First-principles data

L12 ThRh3(111) covered by cubic Fe3O4(111)
functional: r2SCAN+rVV10
work of separation: 3.67 J/m²
shortest distance across: 2.35 Å
contact potential: -0.253 eV